Calculated properties

1. CaLu₃Pd₄ in No. 229, wavelength: 633, thickness: 10: PBEsol chroma 21, α_sol (flat surface) 35 %, T_vis (daylight, 10 nm thick film) 54 %, width of the hyperbolic energy window 0.00 eV, ΔR between polarizations at 633 nm 0 points, spectrally averaged (400–700 nm) volume-normalised absorption of a small nanosphere in water 35.5 μm² per μm³
2. SrPb in Pm-3m, wavelength: 633, thickness: 10: r2SCAN chroma 28, α_sol (flat surface) 27 %, daylight transmission through a film of thickness 10 nm 57 %, width of the hyperbolic energy window 0.00 eV
3. LaPd₂Si₂ in No. 139, wavelength: 633, thickness: 10: PBEsol chroma 8, α_sol (flat surface) 42 %, T_vis (daylight, 10 nm thick film) 39 %, width of the hyperbolic energy window 0.00 eV, ΔR between polarizations at 633 nm 21 points
4. CaInSn₂ in No. 123, wavelength: 633, thickness: 10: PBEsol chroma 1, α_sol (flat surface) 20 %, T_vis (daylight, 10 nm thick film) 21 %, width of the hyperbolic energy window 0.00 eV, ΔR between polarizations at 633 nm 7 points
5. HfNiBe in No. 187, wavelength: 1064, thickness: 10: r2SCAN chroma 7, α_sol (flat surface) 36 %, T_vis (daylight, 10 nm thick film) 31 %, width of the hyperbolic energy window 0.00 eV, ΔR between polarizations at 1064 nm 1 points
6. TiMoRe₂ in No. 225, wavelength: 633, thickness: 10: PBE chroma 0.00, α_sol (flat surface) 35 %, T_vis (daylight, 10 nm thick film) 14 %, width of the hyperbolic energy window 0.00 eV, ΔR between polarizations at 633 nm 0 points, spectrally averaged (400–700 nm) volume-normalised absorption of a small nanosphere in water 8.6 μm² per μm³
7. Li₃Zn in No. 164, wavelength: 300, thickness: 10: r2SCAN chroma 3, α_sol (flat surface) 14 %, daylight transmission through a film of thickness 10 nm 45 %, width of the hyperbolic energy window 0.00 eV
8. KRh₂P₂ in No. 139, wavelength: 633, thickness: 10: PBEsol chroma 8, α_sol (flat surface) 59 %, daylight transmission through a film of thickness 10 nm 36 %, width of the hyperbolic energy window 0.17 eV
9. PtAlGe in No. 216, wavelength: 633, thickness: 10: PBEsol chroma 1, α_sol (flat surface) 39 %, daylight transmission through a film of thickness 10 nm 36 %, width of the hyperbolic energy window 0.00 eV
10. Ac₂AsTe in No. 194, wavelength: 633, thickness: 200: PBEsol chroma 5, α_sol (flat surface) 65 %, T_vis (daylight, 200 nm thick film) 0.0 %, width of the hyperbolic energy window 0.42 eV, ΔR between polarizations at 633 nm 9 points
11. Pd₄HgIn₃ in No. 229, wavelength: 800, thickness: 10: PBEsol chroma 9, α_sol (flat surface) 31 %, daylight transmission through a film of thickness 10 nm 50 %, width of the hyperbolic energy window 0.00 eV
12. CaPd₂Sn₂ in No. 115, wavelength: 633, thickness: 10: PBEsol chroma 26, α_sol (flat surface) 30 %, T_vis (daylight, 10 nm thick film) 51 %, width of the hyperbolic energy window 0.00 eV, ΔR between polarizations at 633 nm 2 points
13. Hg₃Ge in No. 166, wavelength: 633, thickness: 10: PBE chroma 1, α_sol (flat surface) 50 %, T_vis (daylight, 10 nm thick film) 64 %, width of the hyperbolic energy window 1.58 eV, ΔR between polarizations at 633 nm 69 points
14. Hf2BSe in P63/mmc, wavelength: 633, thickness: 10: r2SCAN chroma 13, α_sol (flat surface) 54 %, daylight transmission through a film of thickness 10 nm 35 %, width of the hyperbolic energy window 0.36 eV
15. Hg3TaS2 in R3m, wavelength: 633, thickness: 10: r2SCAN chroma 2, α_sol (flat surface) 53 %, daylight transmission through a film of thickness 10 nm 36 %, width of the hyperbolic energy window 0.00 eV
16. Pd5Hg4Sb in P4/mmm, wavelength: 633, thickness: 10: PBEsol chroma 7, α_sol (flat surface) 34 %, T_vis (daylight, 10 nm thick film) 35 %, width of the hyperbolic energy window 0.00 eV, ΔR between polarizations at 633 nm 13 points